Calculated properties

| formula | method | remark | calculated gap with tail states [eV] |
|---|---|---|---|
| amorphous Si91Al9 oxide | HSE06 | a learned potential made the glass | 6.32 |